Computed values

a shorted capacitor of polar (Pca21) Hf0.5Zr0.5O2 (001) between Si-ended CoSi2(001) electrodes, 8 cation planes thick, ordered alloy, fluorite-type CoSi2 strained to fit the film, abrupt single-domain model, polarization counted from cubic fluorite, with 1/2 O added and 1/2 H added for each outermost cation at its top interface / LDA on r2SCAN+rVV10 geometries (remark: not checked against measurements; the electrode is strained by up to 5.1%; an electrode reconstructed) / excess energy of the P↑ state over the P↓ state: 0.32 J m-2
non-crystalline In-Zn oxide of metal composition In:Zn = 1:2, Zn atom (bonded to 4 O; 2.38 Å from the defect) at interstitial H (charge -1; as a hydroxyl; nearest metals Zn at 2.4 Å, Zn at 2.4 Å, In at 2.6 Å, In at 2.7 Å and Zn at 2.7 Å) / HSE06 on r2SCAN geometries (remark: such values missed their lab check; a learned potential made the glass; it may ionize in a larger cell; metals trap two of the electrons, and in HSE06 such forms are almost never as stable as charge +1; includes a lasting rearrangement of the glass) / ⁶⁷Zn quadrupole coupling C_Q (eQV_zz/h): -22.6 MHz
bare CoSi2(111), ending in a Si-Co-Si trilayer, recoil ejection of Si from the surface, kick along the outward normal to the Si atom, which has 3 Si-Si and 3 Si-Co bonds to the surface and is outermost, 1.10 nm² cell at 0 K, one trajectory after a recoil of 6.962 eV / r2SCAN molecular dynamics / Si kinetic energy perpendicular to the surface at 89.27 fs: 0.55 eV / Si kinetic energy perpendicular to the surface at 121.07 fs: 0.31 eV
pristine monoclinic HfO<sub>2</sub>(001), C atom (in C2H5O; bonded to 3 H and C) of reacted Si(OEt)4 (split into C6H15O3Si (on Hf and O) and C2H5O (on Hf)), coverage 0.95 × 10¹⁴ cm⁻² / r2SCAN ΔSCF on r2SCAN+rVV10 geometries (remark: its lab check passed, but had no case like this; the surface is metastable, as it has a lower form; other products may be lower) / binding energy E<sub>b</sub> of the carbon 1s level with respect to the vacuum level of the surface without adsorbates (calibrated to one measured line): 290.53 eV
diamond cubic Si in Fd-3m, Pt on Si's site next to interstitial F, net spin 1 μB at charge 0 and 0 μB at charge -1, in a metastable form at charge -1 / HISS (remark: from an extrapolated curve; such barriers missed their lab check, and real ones can be far lower) / E<sub>b</sub>,p (classical, CC diagram, q = -1 before capture): 1.50 eV
alpha-quartz SiO2 in P3221, As on Si's site next to Ga on Si's site, charge -1, spin 1/2, about C1 symmetry, nucleus: O with 1 Si at 1.62 Å and 1 As at 1.75 Å, 1.75 Å from the atom with the most spin / HSE06 (remark: this charge is never the stable one) / ¹⁷O isotropic hyperfine coupling constant: -39.1 MHz / anisotropic ¹⁷O hyperfine coupling constant b (A∥ = a + 2b): -7.07 MHz / e²qQ/h for ¹⁷O: -7.71 MHz / nuclear quadrupole coupling asymmetry η: 0.26 / integrated spin magnetization in the atom's Voronoi volume: 0.039 electrons / PAW-sphere s spin population of the atom: 0.004 electrons
splitting of Cr(C<sub>6</sub>H<sub>6</sub>)(CO)<sub>2</sub>⁺ in vacuum into neutral Cr(C<sub>6</sub>H<sub>6</sub>)(CO) and the CO cation / ωB97M-V//ωB97X-D3(BJ) (remark: not checked against measurements) / reaction energy for dissociation at 0 K: 9.58 eV
m-ZrO<sub>2</sub>, Cl incorporated on the O sublattice next to Si incorporated on the Zr sublattice (Cl<sub>O</sub>–Si<sub>Zr</sub>), charge +1, on the O site with 3 Zr at 2.05 to 2.16 Å, atom: Si with 5 O at 1.71 to 1.86 Å and 1 Cl at 2.32 Å, part of the defect / r2SCAN / Si Bader charge q (ground state): 3.17 e
the reaction SiH3N(CH3)2* → N(CH3)2* + SiH3* on Ni/Si-terminated NiSi(111) precovered with 8.6 CO per nm², 1.16 nm² cell / harmonic transition-state theory on r2SCAN+rVV10//rev-vdW-DF2 (remark: the same calculation in rev-vdW-DF2 missed its lab check on clean surfaces' barriers; the surface itself rearranges; the layer rearranges into a higher form than its reference, and a lower one may exist; only an estimate, as no saddle converged; may be too fast, as any rise to the separated fragments isn't counted) / log10 of the forward rate coefficient in s⁻¹ at 200 °C: -16.0 / log10 of the forward rate coefficient in s⁻¹ at 300 °C: -11.5 / log10 of the forward rate coefficient in s⁻¹ at 400 °C: -8.4 / log10 of the reactive uptake coefficient at 300 °C, excluding site blocking by the layer: -24.3
subsurface interstitial H under the Ru(10-11) surface, the most weakly bound atom of an adsorbed layer of 10.6 H atoms/nm² (7 per cell), with the others left on the surface, most stable site up to 2.15 Å deep / RPBE on rescaled rev-vdW-DF2 geometries (remark: the same calculation in rev-vdW-DF2 missed its lab check on pure metals) / E<sub>rel</sub> with respect to H_ads: 0.99 eV
gaseous Sc(NMe2)3⁻, doublet, anion of: tris(dimethylamido)scandium / ωB97X-D3(BJ) / ZPE correction: 6.584 eV
polar orthorhombic (Pca21) ZrO<sub>2</sub> with Mg on 6.25% of the cation sites and compensating vacancies on 3.12% of the O sites, Zr<sub>30</sub>Mg<sub>2</sub>O<sub>62</sub> SQS supercell, one configuration, matched to the polar phase's (001) plane at +2% biaxial strain, own lowest-energy orientation / HSE06 on r2SCAN+rVV10 geometries (remark: not checked against measurements) / energy above the polar Pca2_1 film: -16.5 meV per formula unit
superlattice of alternating (111) layers of perovskite SrZrO<sub>3</sub> and BaZrO<sub>3</sub>, 1 and 1 cation planes in turn, stress-free, space group Pmn21, pseudocubic axes a ≤ b ≤ c / PBEsol on r2SCAN+rVV10 geometries (remark: not checked against measurements) / mean Zr Born charge Z* parallel to a: 6.03 e / ⟨Z*<sub>bb</sub>⟩ of Zr: 6.00 e / ⟨Z*<sub>cc</sub>⟩ of Zr: 6.00 e / mean O Born charge Z* parallel to a: -2.86 e / ⟨Z*<sub>bb</sub>⟩ of O: -2.88 e / ⟨Z*<sub>cc</sub>⟩ of O: -2.88 e
gaseous Hf(NiPr2)(OMe)3, name: (diisopropylamido)trimethoxohafnium / r2SCAN-D4//ωB97X-D3(BJ) (remark: not checked against measurements; the ion is at best metastable) / AEA: -0.51 eV / vertical detachment energy of the anion: 0.54 eV
β-Ga<sub>2</sub>O<sub>3</sub> in C2/m, Zn incorporated on the Ga sublattice next to a Li interstitial defect (Zn<sub>Ga</sub>–Li<sub>i</sub>), charge +2, spin 1, on the Ga site with 4 O at a mean 1.84 Å, about Cs symmetry, nucleus: Ga with 4 O at 1.82 to 1.86 Å, 3.25 Å from the atom with the most spin, mean of 2 alike / r2SCAN on HSE06 geometries (remark: the isotropic part lacks core polarization; in a test radical the isotropic part was over 25% off the all-electron value) / A<sub>iso</sub>(⁶⁹Ga): -13.4 MHz / dipolar hyperfine coupling T(⁶⁹Ga) (A∥ = A<sub>iso</sub> + 2T): 0.32 MHz
heavily phosphorus-doped GaAs (F-43m, 1.4×10²¹ dopant atoms/cm³ on 6.25% of the arsenic sites), periodically doped with neutral impurities, r2SCAN cell parameters from before doping, excluding SOC / LAK on r2SCAN geometries (remark: not checked against measurements) / scattering potential of the dopant for conduction electrons (product of cell volume and r.m.s. matrix element, wave vector change 1.11 Å⁻¹, 0.41 eV from the band edge): 2 eV Å³